[DFT-PBEsol] 3-atom Pd nanocluster on the Si(100)-(2×1) surface whose dimer atoms are each terminated by one H, lowest form found, including any reaction with the surface (remark: the same calculation in r2SCAN+rVV10 missed its lab check; an atom lies within the surface; it reacts with the surface, and a lower structure may well be missing): −E_form per atom of the adsorbed cluster, relative to isolated adatoms (positive = stable) = 0.00 eV, formation energy per atom relative to the bulk metal = 0.10 eV, average energy per atom needed to remove all atoms of the cluster from the surface to vacuum as free atoms = 4.34 eV
[r2SCAN+rVV10] 5-fold site on the GaF3(01-12) surface, reaction Ga(acnac)2* + F* → Ga vacancy + GaF(acnac)2(g) (acnac = 4-iminopent-2-en-2-olate) at a top Ga atom (originally bonded to 5 F), 2.01 nm² cell (remark: not checked against measurements; a state may be metastable): desorption energy of the volatile etch product = 4.54 eV
[LAK on r2SCAN geometries] amorphous Ga-Zn-O with Ga:Zn = 5:1, Ga atom (bonded to 4 O; 3.00 Å from the defect) at an O vacancy with one H 2.4 Å away (charge -1; as H on metal; the missing O was bonded to 3 Ga; the metals nearest to the vacant site are Ga at 1.5 Å, Ga at 1.7 Å, Ga at 2.1 Å, Ga at 3.1 Å and Zn at 3.4 Å) (remark: such values missed their lab check; a learned potential made the glass; metals trap two of the electrons): nuclear quadrupole coupling constant C_Q of ⁷¹Ga = -18.7 MHz
[DD-PBE0 + transition-state theory with r2SCAN prefactors] interstitial H in amorphous In-Hf oxide (In:Hf = 5:1), 155-atom sample no. 2 (remark: a learned potential made the glass; the activation energy is too high, to judge by measurements on In-Ga-Zn oxides): log10 of the defect diffusivity in cm²/s, charge +1, 100 °C = -16.6, log10 of the defect diffusivity in cm²/s, charge +1, 200 °C = -13.4, log10 of the defect diffusivity in cm²/s, charge +1, 300 °C = -11.3, log10 of the defect diffusivity in cm²/s, charge +1, 400 °C = -9.9
[r2SCAN (VASP)] BP [F-43m], Ga on B's site at the coherent twin boundary on (111), a rotation twin, charge 0, relative to its site in the bulk (remark: not checked against measurements): site energy at 1.0 Å from the fault center toward the anion face (hexagonal stacking) = -0.123 eV, site energy ΔE in a cubic stacking environment, 1.6 Å from the centre of the planar defect towards the cation-terminated face = -0.073 eV, relative energy of the site in a cubic-stacked layer 3.6 Å from the fault centre towards the anion-terminated face = 0.020 eV, site energy ΔE in a cubic stacking environment, 4.3 Å from the centre of the planar defect towards the cation-terminated face = 0.006 eV, site energy ΔE in a cubic stacking environment, 6.9 Å from the centre of the planar defect towards the cation-terminated face = 0.001 eV
[RPBE + transition-state theory with a kT/h prefactor] regular Si-O bond near the interface of orthorhombic Hf0.5Zr0.5O2(100) on amorphous SiO2, 0.1 Å into the amorphous SiO2 from interface 2, total charge 0, reaction: among the atoms of Si-O + H2, a step that breaks Si-O and H-H and forms Zr-O, Si-H and O-H (remark: one path at one site in one model; a more direct path may be much lower; not checked against measurements): log10 of the forward rate constant (s⁻¹) from the ZPE-corrected barrier at 125 °C = -25.2, log10 of the forward rate constant (s⁻¹) from the ZPE-corrected barrier at 400 °C = -9.4, log10 of the backward rate constant in s⁻¹, including ZPE correction, at 125 °C = 3.2, log10 of the backward rate constant in s⁻¹, including ZPE correction, at 400 °C = 7.4
[DFT-PBEsol] α-cristobalite SiO2(101) with a single-silanol density of 4.9 nm⁻², band of the Si-O stretch of OH bonded to Si (mixed with the bend of OH bonded to Si; the lower in wavenumber of 2 such; 2 modes per cell) at the reacting site after the step O-H* + SiMe3(OEt) → O-SiMe2(OEt)* + CH4, 1.6 nm² cell (remark: not checked against measurements; the product may have lower forms): surface-normal component of the infrared intensity per cell = 220 km/mol
[DFT-r2SCAN] ordered Hf0.5Zr0.5O2 [Pc], (H(i) + C(O)) complex, on the O site with 2 Hf + 1 Zr neighbours at a mean 2.11 Å, net spin 1 μB at charge +2 and 0 μB at charge +1, in a metastable form at charge +1 (remark: it has rearranged away from the named sites; one charge is never the lowest (negative U); the host also self-traps holes; such energies were too low in their lab check): E_em for hole capture at q = +1 (vertical, if radiative) = 0.61 eV, vertical valence-band-to-defect transition energy, initial charge +2 = 2.67 eV
[LC-ωPBE-D3(BJ)/SMD//B3LYP-D4] reaction of H3O⁺(aq) with the SiO2 model cluster SiF3-OSi(OH)3 that hydrolyzes the Si–O bond, 6 further explicit waters, etchant at 1 mol/L, associative path (remark: this method missed its lab check; the change with temperature is unreliable; probably too high, as the hydronium must stay beside the bond): log10 of the Eyring rate constant per bond (s⁻¹) at 80 °C and 1 M etchant = 4.2, log10 of the Eyring rate constant per bond (s⁻¹) at 160 °C and 1 M etchant = 3.8
[rev-vdW-DF2] bare θ-TaN(0001), ending in Ta, ordered monolayer of the carboxylic acid C11H5F17O2 (R-COOH → RCOO* + ½ H2, R = 1H,1H,2H,2H-perfluorodecyl), 3.36 molecules per nm², 1 per cell (remark: not checked against measurements): φ (uncoated substrate) = 5.30 eV
[r2SCAN+rVV10//rev-vdW-DF2] AlHF adsorbed on Al-terminated NiAl(100) (remark: the same calculation in rev-vdW-DF2 missed its lab check): formation energy using bulk aluminum and the gas-phase HF molecule as references = -2.77 eV
[HSE06+rVV10 on r2SCAN+rVV10 geometries] one Pb atom on free-standing monolayer 1T-HfS2 with one S vacancy in the upper face, where it lands from above, in a periodic sheet of 47 atoms (remark: the spin state depends on the k-mesh): ε_HOMO relative to E_vac on the atom's side = -4.89 eV, LUMO energy referenced to vacuum at the atom-bearing face = -4.61 eV
[PBEsol on r2SCAN geometries] aluminum interstitial in amorphous Ru37Ta37N26, relaxed from the largest voids, mean over sites (remark: not checked against measurements; a learned potential made the glass): solution energy with respect to elemental bulk Al = 0.03 eV
[DD-PBE0 on HSE06 geometries] baddeleyite-type HfO2, Ag(i) defect, charge +2, spin 1/2, about Ci symmetry, nucleus: Hf with 7 O at 2.02 to 2.31 Å, 3.31 Å from the atom with the most spin, mean of 2 alike: N↑ − N↓ in the atom's Voronoi cell = -0.001 electrons
[TASK] N vacancy close to the Al0.25Ga0.75N(0001)/Al2O3 interface, 3.5 Å into the Al0.25Ga0.75N from interface 2, the N face, (000-1), of Al0.25Ga0.75N against Al2O3, at a site bonded to 4 Ga (remark: one site in one model; a metastable level in HSE06; not converged with the cell's size; the same calculation in HSE06 missed its lab check): (+3/+2) charge transition level above the VBM of Al0.25Ga0.75N = 0.61 eV
[BEEF-vdW on rescaled rev-vdW-DF2 geometries] subsurface O interstitial in Si/Ti-terminated C54-TiSi2(131), axes a < b < c, 1.4 O atoms/nm², most stable site up to 2.15 Å deep (remark: the same calculation in rev-vdW-DF2 missed its lab check on pure metals; run without spin, though it may be magnetic): reaction energy for H2O(g) → O(absorbed) + H2(g) (negative if exothermic) = 0.41 eV, relative energy vs. surface O = 2.23 eV
[r2SCAN+rVV10//rev-vdW-DF2] NO adsorbed on Si/Ti-terminated Ti5Si3(0001), 1.44 nm² cell (remark: not checked against measurements; run without spin, with rev-vdW-DF2's change with spin added): adsorption energy per adsorbate averaged over the adlayer, 2.1 per square nanometre, negative if bound = -4.68 eV, adsorption energy per adsorbate averaged over the adlayer, 2.8 per square nanometre, negative if bound = -4.18 eV, adsorption energy per adsorbate averaged over the adlayer, 3.5 per square nanometre, negative if bound = -3.88 eV
[PBEsol on r2SCAN geometries] beryllium telluride BeTe [F-43m], intrinsic stacking fault (ISF) on (111): electron potential-energy step across the fault, towards the cation face = -0.046 eV
[r2SCAN on r2SCAN+rVV10 geometries] hydroxylated (-111) face of monoclinic-phase ZrO2 bearing 4.5 bridging OH groups per square nanometer, intact adsorbed benzaldehyde, coverage 0.75 per nm² (remark: a bond of the surface opens): ΔVL on adsorption with respect to the adsorbate-free substrate = -0.13 eV
[CCSD(T) with measured sublimation enthalpies and rev-vdW-DF2's formation energy of the solid] reaction MoH2Cp2(g) + 2 SiH3CH3(g) → MoSi2(s) + CpH(g) + 7/2 C2H2(g) + 11/2 H2(g): ΔH(298 K) of reaction = 6.08 eV
[RPBE] Si dangling bond with one O and two C back-bonds close to the interface between a SiO2 overlayer and 3C-SiC(001), 0.8 Å into the 3C-SiC from interface 1, total charge 0, reaction: Si• + H2O → Si-OH + H (remark: one path at one site in one model; the bonds that change differ from those named; the products have a lower arrangement; not checked against measurements): E_FS relative to neutral DB + H2O(g) = 2.48 eV
[r2SCAN+rVV10 on rev-vdW-DF2 geometries] bare Nb(110), ordered monolayer of the thiol C12H26S (R-SH → RS* + ½ H2, R = dodecyl), 5.21 molecules per nm², 2 per cell (remark: not checked against measurements): energy of reaction per attached molecule starting from the unfunctionalised substrate and the gas (negative if downhill) = -3.71 eV, φ (uncoated substrate) = 4.68 eV
[DFT-r2SCAN] monoclinic Ga2O3, Br(O) defect, charge +1, on the O site with 3 Ga at 1.84 to 1.94 Å, atom: Ga with 3 O at 1.80 to 1.82 Å and 1 Br at 2.40 Å, 2.4 Å from the defect: Ga Bader charge q (ground state) = 1.84 e, Ga Bader charge variation ΔQ with respect to the perfect lattice = -0.07 e
[r2SCAN with HSE06 band edges] tungsten oxide WO3 [P2_1/c], N(i) defect (remark: a lower state may be missing; a charge may not be stable; a further charge may be stable): highest stable charge state = 5 e